Relaxed structures from a DFT study of these cases:
- an O vacancy with added H near the interface of HfO2/SiO2 on Si(001)
- an O vacancy near the interface of HfO2/SiO2 on Si(001)

They can include metastable forms and reference structures, such as a clean host or a free molecule. Learned potentials proposed many of the starting structures, and made any amorphous part.

A periodic cell (H5Hf33O129Si122, charge +1), relaxed in r2SCAN:
289
Lattice="10.8885 0 0 0 10.8885 0 1.0762 -0.3654 37.9438" pbc="T T T"
O 2.838 2.758 0.14
O 8.297 8.143 0.188
Si 9.45 9.289 0.234
Si 4.024 3.876 0.262
Si 1.578 1.756 0.397
Si 1.99 7.065 0.352
Si 4.083 9.412 0.383
Si 7.502 1.82 0.542
Si 7.186 6.991 0.467
Si 9.169 3.604 0.575
Si 0.226 8.167 1.516
Si 2.811 0.075 1.587
Si 5.663 2.803 1.627
Si 8.475 0.044 1.688
Si 3.02 5.487 1.698
Si 5.614 8.219 1.707
Si 0.084 2.791 1.828
Si 8.293 5.407 1.77
Si 4.253 1.403 2.946
Si 1.543 4.186 3.041
Si 9.764 6.82 2.97
Si 1.51 9.556 2.97
Si 7.012 9.6 3.009
Si 6.909 4.13 3.133
Si 4.326 6.835 3.102
Si 9.766 1.324 3.169
Si 2.907 2.764 4.344
Si 8.377 8.193 4.334
Si 5.607 0.052 4.351
Si 8.329 2.734 4.414
Si 0.193 5.516 4.411
Si 2.891 8.217 4.358
Si 0.238 -0.024 4.465
Si 5.628 5.498 4.507
Si 6.954 1.391 5.749
Si 9.711 4.122 5.748
Si 4.259 9.574 5.735
Si 1.583 1.404 5.761
Si 4.225 4.112 5.766
Si 1.543 6.874 5.752
Si 7.034 6.871 5.782
Si 9.705 9.527 5.757
Si 2.925 0.05 7.133
Si 8.333 0.024 7.077
Si 5.609 2.76 7.101
Si 11.079 2.761 7.108
Si 2.881 5.497 7.101
Si 8.373 5.484 7.137
Si 5.628 8.223 7.114
Si 11.06 8.189 7.125
Si 9.683 1.388 8.438
Si 4.284 1.421 8.493
Si 1.538 4.149 8.472
Si 6.966 4.118 8.458
Si 4.253 6.838 8.464
Si 9.726 6.839 8.515
Si 1.527 9.562 8.461
Si 6.998 9.583 8.476
Si 11.022 0.015 9.797
Si 5.663 0.069 9.837
Si 8.318 2.744 9.804
Si 2.929 2.82 9.821
Si 5.608 5.472 9.826
Si 2.884 8.199 9.821
Si 8.336 8.207 9.843
Si 11.085 5.482 9.873
Si 1.522 1.418 11.046
Si 4.277 9.584 11.122
Si 9.66 4.109 11.151
Si 6.961 6.833 11.177
Si 1.55 6.858 11.247
Si 9.671 9.566 11.231
Si 6.976 1.435 11.253
Si 4.282 4.153 11.263
Si 2.913 0.11 12.37
Si 11.037 2.703 12.41
Si 8.301 5.46 12.528
Si 5.577 8.183 12.524
Si 8.326 0.051 12.628
Si 2.959 5.558 12.639
Si 11.049 8.225 12.594
Si 5.642 2.796 12.665
Si 1.497 4.083 13.715
Si 1.631 9.642 13.746
Si 4.203 1.372 13.88
Si 9.767 1.374 13.91
Si 9.668 6.796 13.905
Si 6.731 9.695 13.887
Si 7.012 4.169 14.052
Si 4.286 6.97 14.091
H 7.571 8.831 15.021
Si 2.58 2.553 15.062
Si 10.904 5.207 15.081
Si 0.52 0.229 15.158
Si 8.712 2.981 15.209
Si 3.212 8.801 15.245
Si 4.975 10.492 15.236
Si 6.036 5.947 15.333
O 1.524 1.433 15.624
Si 8.07 7.342 15.565
O 9.809 4.118 15.694
H 0.783 5.878 16.153
O 3.111 3.333 16.38
O 8.213 2.159 16.526
O 11.109 10.286 16.538
H 5.438 0.027 16.586
O 2.39 8.678 16.686
O 5.372 5.645 16.799
O 8.645 7.678 17.053
Si 1.17 9.392 17.53
O 6.604 3.63 17.847
Si 7.922 2.7 18.034
Si 2.693 3.37 17.951
O 1.167 3.952 18.096
Si 5.447 4.721 18.131
O 10.125 5.822 18.076
O 11.058 8.273 18.134
Si 9.726 7.369 18.267
O 9.327 3.378 18.521
O 3.948 4.232 18.549
O 2.772 1.882 18.563
Si 10.6 4.402 18.718
O 1.855 10.288 18.686
O 7.418 1.518 18.986
O 6.027 5.592 19.351
Si 2.089 0.779 19.531
O 8.982 7.652 19.689
O 0.623 1.375 19.919
O 6.729 10.05 19.993
Si 7.575 0.539 20.263
O 10.81 4.652 20.281
O 9.188 0.298 20.377
O 2.962 0.55 20.86
Si 6.441 5.18 20.867
Si 10.43 1.057 21.061
O 7.883 4.509 21.096
Si 9.221 7.969 21.274
Hf 6.041 8.795 21.346
O 5.324 4.144 21.455
O 6.441 6.653 21.561
O 10.406 8.938 21.552
O 7.141 1.18 21.668
O 3.288 5.738 21.667
O 10.048 2.41 21.938
Hf 9.755 4.452 21.884
O 4.187 8.208 21.856
O 9.362 6.57 22.133
O 1.588 7.686 22.135
O 7.899 8.573 22.102
O 2.892 3.12 22.16
Si 3.921 4.348 22.206
O 11.067 0.267 22.325
Si 3.051 7.172 22.366
O 5.415 10.272 22.586
Hf 3.18 1.02 22.787
Hf 0.725 9.218 23.114
O 11.33 4.814 23.171
O 2.613 9.94 23.279
Hf 7.612 6.639 23.39
Hf 6.612 0.837 23.557
O 4.933 1.943 23.586
O 1.62 1.798 23.731
O 6.499 5 23.83
O 3.864 4.582 23.861
Hf 10.463 1.519 23.974
O 8.436 1.968 24.029
O 8.891 4.854 23.982
O 3.379 7.2 24.041
O 5.904 7.616 24.061
Hf 4.459 9.191 24.146
Hf 1.872 3.812 24.193
O 11.501 7.814 24.651
O 10.662 10.576 24.73
Hf 10.46 6.027 24.761
O 8.772 7.458 24.82
O 6.242 10.14 24.903
Hf 7.525 3.594 25.031
Hf 5.061 5.911 24.994
O 3.736 0.322 25.053
O 11.027 3.056 25.263
O 1.408 5.466 25.489
O 6.602 1.661 25.559
Hf 4.563 2.188 25.725
O 2.739 2.996 25.911
O 5.606 3.999 25.936
Hf 2.181 7.308 26.02
O 3.736 8.765 26.038
O 6.728 6.258 26.323
O 3.785 6.018 26.515
O 8.618 9.765 26.535
O 9.819 5.985 26.631
Hf 6.835 -0.255 26.774
O 1.468 0.765 26.846
Hf 8.317 7.583 26.81
Hf 10.538 10.41 26.794
O 8.015 3.749 26.919
O 1.296 9.107 26.87
Hf 3.032 10.467 26.91
O 9.936 1.443 27.031
Hf 0.954 2.704 27.172
O 4.703 0.881 27.354
O 6.511 8.802 27.563
Hf 6.527 4.909 27.903
O 9.987 7.94 28.034
O 1.967 6.899 28.076
O 7.278 1.123 28.203
O 10.404 3.9 28.212
O 2.255 3.782 28.326
Hf 8.892 2.481 28.385
O 4.919 3.664 28.459
Hf 3.397 5.461 28.501
O 8.039 6.166 28.558
Hf 9.971 5.841 28.765
O 5.241 6.38 28.854
O 2.783 9.717 28.867
O 10.636 10.328 28.874
Hf 0.851 8.504 28.98
Hf 5.607 1.874 29.209
O 0.935 1.857 29.345
O 7.312 3.461 29.407
Hf 5.772 8.323 29.394
O 5.416 10.479 29.66
O 3.737 1.503 29.9
O 11.088 6.928 30.119
Hf 2.362 2.962 30.207
O 9.291 1.875 30.28
O 2.913 5.107 30.385
O 7.389 8.203 30.368
Hf 3.613 10.36 30.522
Hf 10.908 0.482 30.588
O 9.543 4.665 30.738
O 4.407 8.467 30.892
O 0.932 9.357 30.886
O 5.857 2.497 31.239
Hf 7.935 3.24 31.397
O 1.95 0.857 31.604
O 1.057 3.685 31.655
Si 7.716 8.398 31.938
Si 10.581 4.504 31.957
O 3.504 3.375 32.073
O 7.071 4.923 32.069
Hf 11.168 7.863 32.135
O 9.176 7.834 32.201
O 9.885 0.084 32.278
O 2.397 7.209 32.259
O 7.466 9.945 32.315
Si 4.834 2.594 32.51
Hf 2.519 5.182 32.46
O 7.812 1.702 32.63
O 11.238 5.812 32.626
O 3.212 9.836 32.7
O 6.501 7.584 32.75
Si 8.412 0.241 32.92
O 4.263 1.113 32.89
O 4.721 5.939 32.942
Si 2.748 0.473 32.993
Hf 4.058 7.951 32.956
O 9.753 3.595 33.059
Si 6.371 5.932 33.083
O 5.441 3.317 33.842
O 11.197 8.723 33.923
O 1.92 0.779 34.31
O 2.429 5.198 34.424
O 8.26 0.066 34.546
O 7.18 5.831 34.499
Si 9.972 3.443 34.717
O 3.412 7.618 34.816
O 11.497 2.888 35.061
O 9.251 7.471 35.235
O 3.478 2.542 35.327
O 8.777 2.518 35.254
O 9.632 4.917 35.276
Si 10.748 8.143 35.349
Si 1.945 1.963 35.427
Si 5.104 2.801 35.365
Si 2.432 6.458 35.433
Si 7.801 1.247 35.546
O 6.188 1.573 35.522
Si 8.478 6.063 35.457
O 11.816 6.991 35.735
O 5.427 3.815 36.607
O 10.791 9.236 36.587
O 1.844 1.281 36.898
O 2.856 5.891 36.903
O 7.853 6.004 36.959
O 8.143 0.789 37.052
H 5.806 9.619 37.117
H 10.742 3.668 37.197
O 4.072 7.913 37.865

A periodic cell (H5Hf33O129Si122, charge +1), relaxed in r2SCAN:
289
Lattice="10.8885 0 0 0 10.8885 0 1.0762 -0.3654 37.9438" pbc="T T T"
O 2.855 2.725 0.141
O 8.315 8.109 0.195
Si 9.462 9.261 0.244
Si 4.036 3.848 0.268
Si 1.59 1.728 0.396
Si 2.003 7.037 0.354
Si 4.103 9.38 0.394
Si 7.513 1.79 0.544
Si 7.199 6.963 0.474
Si 9.183 3.57 0.581
Si 0.241 8.136 1.522
Si 2.824 0.043 1.589
Si 5.676 2.77 1.631
Si 8.484 0.012 1.695
Si 3.029 5.455 1.702
Si 5.63 8.187 1.721
Si 0.099 2.756 1.835
Si 8.306 5.374 1.774
Si 4.269 1.367 2.952
Si 1.559 4.149 3.049
Si 9.781 6.783 2.975
Si 1.528 9.521 2.974
Si 7.031 9.563 3.024
Si 6.926 4.093 3.136
Si 4.341 6.797 3.109
Si 9.782 1.287 3.175
Si 8.398 8.153 4.346
Si 5.624 0.014 4.361
Si 2.925 2.725 4.352
Si 8.346 2.695 4.42
Si 0.209 5.478 4.419
Si 2.907 8.179 4.365
Si 5.644 5.456 4.511
Si 0.255 10.825 4.47
Si 4.279 9.531 5.744
Si 1.604 1.359 5.768
Si 6.976 1.35 5.758
Si 4.247 4.07 5.774
Si 9.73 4.078 5.756
Si 1.561 6.835 5.76
Si 7.054 6.822 5.788
Si 9.73 9.485 5.768
Si 2.943 0.002 7.144
Si 8.356 -0.02 7.086
Si 0.209 2.713 7.113
Si 5.629 2.718 7.11
Si 8.392 5.434 7.148
Si 2.904 5.458 7.106
Si 11.085 8.149 7.141
Si 5.649 8.174 7.119
Si 9.711 1.338 8.452
Si 4.309 1.371 8.499
Si 1.561 4.102 8.467
Si 6.99 4.064 8.475
Si 4.272 6.796 8.475
Si 9.745 6.795 8.523
Si 1.555 9.514 8.485
Si 7.024 9.528 8.477
Si 5.684 0.005 9.834
Si 11.043 -0.038 9.822
Si 8.335 2.678 9.824
Si 2.945 2.768 9.817
Si 5.632 5.428 9.832
Si 2.923 8.16 9.85
Si 11.116 5.438 9.868
Si 8.359 8.163 9.859
Si 1.554 1.367 11.059
Si 9.698 4.054 11.139
Si 6.957 6.808 11.19
Si 4.33 9.533 11.161
Si 7.031 1.311 11.264
Si 4.304 4.097 11.252
Si 1.577 6.807 11.253
Si 9.693 9.511 11.263
Si 2.951 0.066 12.389
Si 11.059 2.651 12.413
Si 8.359 5.46 12.49
Si 5.631 2.663 12.606
Si 2.974 5.487 12.634
Si 5.65 8.188 12.595
Si 11.067 8.151 12.614
Si 8.316 -0.082 12.707
Si 1.505 4.036 13.718
Si 1.657 9.59 13.745
Si 7.2 3.92 13.823
Si 4.253 1.289 13.934
Si 9.813 1.278 13.892
Si 9.647 6.773 13.956
Si 4.245 6.964 14.057
Si 6.947 9.44 14.162
H 6.378 4.795 14.893
Si 2.612 2.519 15.067
Si 10.912 5.174 15.089
Si 0.566 0.183 15.151
Si 8.802 2.872 15.213
Si 3.234 8.792 15.262
Si 5.071 10.4 15.267
Si 5.98 6.298 15.485
Si 8.028 7.681 15.466
O 1.568 1.387 15.624
O 9.85 4.044 15.695
H 0.812 5.83 16.153
O 3.083 3.352 16.379
O 8.182 2.147 16.528
O 11.126 10.266 16.534
H 5.377 -0.043 16.655
O 2.411 8.669 16.705
O 5.343 5.84 16.898
O 8.656 7.888 16.985
Si 1.191 9.395 17.541
O 6.54 3.696 17.721
Si 2.641 3.426 17.942
Si 7.855 2.766 18.002
O 10.035 5.892 17.992
O 1.111 4.015 18.07
Si 5.409 4.78 18.138
Si 9.682 7.458 18.203
O 11.071 8.29 18.158
O 9.252 3.461 18.484
O 3.901 4.305 18.524
O 2.728 1.953 18.583
Si 10.53 4.487 18.664
O 1.874 10.323 18.674
O 7.329 1.635 19.006
O 6.036 5.571 19.378
Si 2.066 0.816 19.529
O 8.942 7.709 19.642
O 0.587 1.381 19.905
O 6.676 10.126 19.985
O 10.742 4.743 20.227
O 9.13 0.374 20.349
Si 7.516 0.619 20.256
O 2.936 0.596 20.863
Si 6.425 5.196 20.903
Si 10.386 1.097 21.047
O 7.861 4.527 21.142
Si 9.199 8.011 21.23
Hf 6.019 8.846 21.331
O 5.3 4.162 21.476
O 10.394 8.969 21.51
O 6.414 6.687 21.56
O 7.098 1.241 21.673
O 3.277 5.775 21.663
O 10.04 2.461 21.921
Hf 9.752 4.503 21.868
O 4.17 8.248 21.851
O 9.336 6.615 22.098
O 1.571 7.72 22.124
O 7.881 8.618 22.068
O 2.863 3.161 22.172
Si 3.897 4.385 22.216
O 10.999 0.295 22.318
Si 3.035 7.21 22.36
O 5.394 10.311 22.583
Hf 3.162 1.053 22.791
Hf 0.697 9.248 23.094
O 11.321 4.856 23.16
O 2.583 9.975 23.271
Hf 7.602 6.681 23.375
Hf 6.59 0.876 23.561
O 4.91 1.982 23.595
O 1.591 1.822 23.72
O 6.488 5.043 23.823
O 3.842 4.626 23.866
Hf 10.438 1.548 23.967
O 8.417 2.006 24.019
O 8.881 4.896 23.97
O 3.363 7.239 24.034
O 5.893 7.655 24.059
Hf 4.441 9.224 24.14
Hf 1.852 3.839 24.19
O 11.486 7.845 24.638
O 10.644 10.607 24.725
Hf 10.446 6.059 24.759
O 8.759 7.492 24.814
O 6.226 10.172 24.9
O 3.719 0.35 25.048
Hf 7.513 3.633 25.022
Hf 5.052 5.95 24.991
O 11.009 3.089 25.257
O 1.394 5.497 25.485
O 6.589 1.694 25.559
Hf 4.552 2.219 25.732
O 2.723 3.02 25.903
O 5.594 4.032 25.925
Hf 2.167 7.338 26.011
O 3.724 8.793 26.034
O 6.717 6.283 26.322
O 3.772 6.049 26.509
O 8.606 9.79 26.534
O 9.804 6.012 26.627
Hf 6.819 -0.234 26.773
O 1.457 0.79 26.842
Hf 8.305 7.608 26.808
Hf 10.526 10.437 26.787
O 8.003 3.773 26.912
O 1.282 9.131 26.865
Hf 3.02 10.491 26.908
O 9.926 1.47 27.026
Hf 0.939 2.728 27.166
O 4.695 0.896 27.35
O 6.502 8.821 27.56
Hf 6.515 4.929 27.898
O 9.971 7.96 28.038
O 1.954 6.922 28.07
O 7.27 1.144 28.198
O 10.392 3.924 28.208
O 2.245 3.803 28.318
Hf 8.88 2.504 28.381
O 4.91 3.672 28.442
Hf 3.38 5.485 28.492
O 8.025 6.185 28.557
Hf 9.957 5.863 28.764
O 5.227 6.395 28.848
O 2.771 9.737 28.864
O 10.627 10.349 28.868
Hf 0.837 8.524 28.978
Hf 5.6 1.892 29.207
O 0.927 1.878 29.341
O 7.301 3.481 29.405
Hf 5.765 8.336 29.392
O 5.41 10.491 29.654
O 3.73 1.517 29.895
O 11.079 6.944 30.116
Hf 2.358 2.979 30.2
O 9.281 1.892 30.275
O 2.91 5.122 30.378
O 7.38 8.208 30.369
Hf 3.608 10.373 30.519
Hf 10.901 0.5 30.583
O 9.537 4.677 30.742
O 4.402 8.479 30.888
O 0.92 9.372 30.884
O 5.852 2.509 31.237
Hf 7.929 3.253 31.395
O 1.943 0.869 31.6
O 1.055 3.7 31.65
Si 7.709 8.41 31.938
Si 10.577 4.514 31.959
O 3.502 3.388 32.068
O 7.068 4.934 32.072
Hf 11.163 7.876 32.135
O 9.171 7.849 32.202
O 9.88 0.097 32.271
O 2.392 7.221 32.257
O 7.458 9.959 32.306
Si 4.829 2.604 32.509
Hf 2.515 5.194 32.455
O 7.809 1.714 32.629
O 11.234 5.824 32.625
O 3.205 9.845 32.696
O 6.498 7.597 32.756
Si 8.407 0.251 32.914
O 4.256 1.122 32.883
O 4.719 5.951 32.94
Si 2.741 0.482 32.988
Hf 4.052 7.961 32.956
O 9.757 3.599 33.061
Si 6.369 5.944 33.086
O 5.438 3.319 33.844
O 11.194 8.723 33.929
O 1.917 0.782 34.308
O 2.431 5.198 34.418
O 8.261 0.066 34.539
O 7.178 5.837 34.502
Si 9.975 3.441 34.72
O 3.41 7.619 34.817
O 11.5 2.888 35.067
O 9.251 7.467 35.242
O 3.481 2.539 35.331
O 8.783 2.513 35.257
O 9.631 4.914 35.28
Si 1.948 1.96 35.431
Si 5.107 2.796 35.366
Si 2.435 6.453 35.432
Si 10.749 8.137 35.354
Si 7.806 1.242 35.546
O 6.192 1.569 35.519
Si 8.477 6.059 35.461
O 11.818 6.983 35.735
O 5.434 3.801 36.614
O 10.796 9.222 36.599
O 1.852 1.269 36.899
O 2.862 5.877 36.898
O 8.15 0.774 37.048
O 7.854 5.989 36.964
H 5.83 9.588 37.13
H 10.755 3.634 37.203
O 4.094 7.88 37.873

A periodic cell (H5Hf33O129Si122, net moment 1 μB), relaxed in r2SCAN:
289
Lattice="10.8885 0 0 0 10.8885 0 1.0762 -0.3654 37.9438" pbc="T T T"
O 2.843 2.729 0.131
O 8.304 8.112 0.182
Si 9.451 9.264 0.25
Si 4.025 3.851 0.276
Si 1.582 1.731 0.406
Si 1.99 7.041 0.363
Si 4.086 9.385 0.4
Si 7.189 6.968 0.481
Si 7.501 1.793 0.555
Si 9.168 3.575 0.589
Si 0.227 8.14 1.531
Si 2.812 0.048 1.6
Si 5.662 2.774 1.642
Si 8.471 0.015 1.702
Si 3.015 5.459 1.708
Si 5.617 8.193 1.723
Si 0.087 2.762 1.839
Si 8.294 5.38 1.782
Si 4.255 1.373 2.964
Si 9.766 6.789 2.986
Si 1.513 9.528 2.985
Si 7.015 9.569 3.031
Si 6.912 4.101 3.147
Si 1.544 4.155 3.057
Si 4.324 6.806 3.112
Si 9.768 1.293 3.18
Si 5.61 0.021 4.372
Si 2.909 2.734 4.363
Si 8.332 2.701 4.43
Si 0.195 5.484 4.429
Si 2.892 8.187 4.376
Si 8.381 8.16 4.356
Si 5.625 5.468 4.515
Si 0.238 10.833 4.48
Si 1.585 1.369 5.778
Si 6.961 1.357 5.771
Si 4.232 4.082 5.781
Si 9.713 4.086 5.767
Si 1.544 6.843 5.771
Si 7.031 6.834 5.795
Si 4.263 9.54 5.756
Si 9.711 9.495 5.778
Si 8.341 -0.012 7.104
Si 5.614 2.732 7.118
Si 11.081 2.722 7.128
Si 2.89 5.467 7.118
Si 5.637 8.191 7.136
Si 11.061 8.155 7.149
Si 2.927 0.016 7.154
Si 8.361 5.439 7.15
Si 4.29 1.393 8.507
Si 9.691 1.351 8.472
Si 1.544 4.114 8.479
Si 6.974 4.068 8.494
Si 4.266 6.803 8.484
Si 9.699 6.807 8.519
Si 1.534 9.524 8.485
Si 7.003 9.55 8.506
Si 11.025 -0.032 9.831
Si 2.935 2.786 9.836
Si 11.061 5.442 9.848
Si 2.912 8.175 9.838
Si 5.673 0.054 9.855
Si 8.317 2.685 9.855
Si 5.624 5.437 9.852
Si 8.329 8.165 9.884
Si 1.54 1.374 11.063
Si 4.314 9.561 11.145
Si 9.674 4.069 11.164
Si 1.526 6.822 11.191
Si 6.948 6.796 11.235
Si 7.002 1.352 11.328
Si 4.304 4.105 11.28
Si 9.666 9.524 11.274
Si 2.949 0.086 12.386
Si 11.03 2.638 12.41
Si 8.344 5.445 12.548
Si 2.884 5.496 12.555
Si 5.599 8.206 12.572
Si 11.07 8.167 12.592
Si 8.28 -0.097 12.736
Si 5.667 2.752 12.706
Si 1.499 4.016 13.695
Si 1.641 9.618 13.732
Si 4.264 1.293 13.929
Si 9.778 1.284 13.902
Si 9.691 6.785 13.94
Si 3.996 7.09 13.892
Si 7.136 4.081 14.051
Si 6.932 9.364 14.186
H 5.334 6.335 14.478
Si 2.611 2.502 15.046
Si 0.539 0.198 15.138
Si 10.938 5.168 15.07
Si 8.799 2.909 15.199
Si 3.197 8.827 15.259
Si 5.061 10.381 15.254
Si 6.506 5.842 15.452
Si 8.096 7.628 15.473
O 1.551 1.394 15.625
O 9.899 4.036 15.708
H 0.849 5.819 16.133
O 3.089 3.339 16.357
O 8.234 2.149 16.534
O 11.119 10.272 16.532
H 5.343 -0.065 16.65
O 2.396 8.66 16.711
O 5.519 5.679 16.762
O 8.716 7.929 16.998
Si 1.192 9.412 17.533
Si 2.675 3.446 17.916
O 6.567 3.599 17.861
Si 7.923 2.72 18.016
O 10.069 5.906 18.017
O 1.15 4.032 18.08
Si 5.463 4.755 18.092
Si 9.713 7.475 18.211
O 11.096 8.321 18.213
O 9.301 3.451 18.511
O 3.934 4.339 18.477
O 2.771 1.987 18.597
Si 10.567 4.493 18.66
O 1.897 10.352 18.653
O 7.456 1.541 18.996
O 6.042 5.598 19.34
Si 2.096 0.835 19.506
O 8.968 7.703 19.664
O 0.616 1.395 19.902
O 6.727 10.078 19.994
O 10.774 4.738 20.235
Si 7.583 0.56 20.261
O 9.189 0.299 20.406
O 2.959 0.594 20.849
Si 6.431 5.188 20.854
Si 10.438 1.076 21.05
O 7.87 4.524 21.123
Si 9.211 7.991 21.246
Hf 6.037 8.808 21.321
O 5.309 4.156 21.445
O 6.417 6.662 21.555
O 10.386 8.96 21.573
O 7.139 1.202 21.667
O 3.281 5.761 21.666
Hf 9.762 4.482 21.845
O 10.059 2.434 21.926
O 4.184 8.232 21.881
O 9.354 6.59 22.113
O 1.582 7.709 22.135
O 7.883 8.58 22.088
O 2.873 3.148 22.163
Si 3.912 4.369 22.2
O 11.089 0.294 22.317
Si 3.043 7.192 22.368
O 5.422 10.281 22.577
Hf 3.168 1.04 22.769
Hf 0.719 9.24 23.11
O 11.325 4.832 23.161
O 2.612 9.963 23.276
Hf 7.607 6.645 23.366
Hf 6.606 0.851 23.545
O 4.923 1.953 23.578
O 1.621 1.818 23.737
O 6.494 5.009 23.83
O 3.862 4.6 23.857
Hf 10.462 1.543 23.957
O 8.435 1.984 24.024
O 8.887 4.873 23.975
O 3.368 7.212 24.044
O 5.901 7.621 24.066
Hf 4.461 9.201 24.131
Hf 1.869 3.831 24.185
O 11.494 7.834 24.649
Hf 10.454 6.043 24.748
O 10.656 10.601 24.723
O 8.76 7.468 24.81
O 6.242 10.151 24.896
Hf 7.527 3.609 25.022
Hf 5.06 5.924 24.993
O 3.737 0.334 25.06
O 11.021 3.073 25.259
O 1.4 5.483 25.483
O 6.598 1.674 25.55
Hf 4.559 2.199 25.716
O 2.737 3.014 25.908
O 5.605 4.011 25.938
Hf 2.177 7.323 26.012
O 3.733 8.777 26.032
O 6.722 6.271 26.328
O 3.779 6.029 26.512
O 8.62 9.776 26.53
O 9.813 5.999 26.622
Hf 6.837 -0.242 26.763
O 1.47 0.778 26.845
Hf 8.315 7.592 26.8
Hf 10.54 10.426 26.784
O 8.013 3.759 26.916
O 1.294 9.121 26.868
Hf 3.036 10.478 26.905
O 9.938 1.456 27.032
Hf 0.953 2.717 27.162
O 4.703 0.897 27.354
O 6.509 8.82 27.561
Hf 6.524 4.917 27.899
O 9.983 7.948 28.033
O 1.964 6.911 28.073
O 7.278 1.134 28.197
O 10.403 3.913 28.208
O 2.251 3.794 28.322
Hf 8.89 2.494 28.382
O 4.915 3.677 28.463
Hf 3.393 5.473 28.497
O 8.037 6.172 28.557
Hf 9.969 5.853 28.759
O 5.237 6.393 28.851
O 2.783 9.725 28.867
O 10.635 10.338 28.868
Hf 0.847 8.513 28.978
Hf 5.606 1.883 29.206
O 0.934 1.867 29.345
O 7.309 3.468 29.407
Hf 5.769 8.334 29.39
O 5.417 10.491 29.662
O 3.735 1.512 29.897
O 11.086 6.935 30.116
Hf 2.362 2.973 30.202
O 9.289 1.882 30.276
O 2.911 5.116 30.382
O 7.384 8.205 30.367
Hf 3.613 10.369 30.523
Hf 10.906 0.49 30.583
O 9.543 4.668 30.74
O 4.409 8.476 30.892
O 0.926 9.363 30.885
O 5.856 2.503 31.24
Hf 7.934 3.245 31.397
O 1.948 0.86 31.602
O 1.058 3.69 31.654
Si 7.714 8.402 31.937
Si 10.58 4.506 31.96
O 3.505 3.382 32.069
O 7.071 4.927 32.071
Hf 11.167 7.869 32.138
O 9.175 7.838 32.196
O 9.885 0.089 32.273
O 2.396 7.215 32.258
O 7.466 9.949 32.31
Si 4.833 2.598 32.512
Hf 2.518 5.187 32.459
O 7.812 1.704 32.625
O 11.238 5.816 32.624
O 3.208 9.838 32.7
O 6.503 7.588 32.754
Si 8.412 0.244 32.919
O 4.259 1.115 32.882
O 4.722 5.944 32.94
Si 2.744 0.476 32.992
Hf 4.055 7.955 32.959
O 9.757 3.594 33.061
Si 6.372 5.936 33.087
O 5.438 3.315 33.846
O 11.189 8.722 33.927
O 1.917 0.778 34.309
O 2.434 5.197 34.42
O 8.261 0.064 34.542
O 7.178 5.83 34.502
Si 9.974 3.438 34.723
O 3.41 7.615 34.815
O 11.499 2.883 35.062
O 9.247 7.464 35.234
O 3.478 2.535 35.323
O 8.777 2.511 35.25
O 9.63 4.913 35.276
Si 1.946 1.955 35.436
Si 5.105 2.793 35.372
Si 2.433 6.452 35.438
Si 10.744 8.137 35.356
O 6.189 1.565 35.515
Si 8.476 6.057 35.466
Si 7.803 1.24 35.552
O 11.814 6.981 35.722
O 5.429 3.8 36.616
O 10.792 9.22 36.598
O 1.848 1.266 36.899
O 2.853 5.88 36.902
O 7.85 5.99 36.964
O 8.146 0.778 37.052
H 5.807 9.591 37.131
H 10.729 3.632 37.204
O 4.078 7.884 37.871
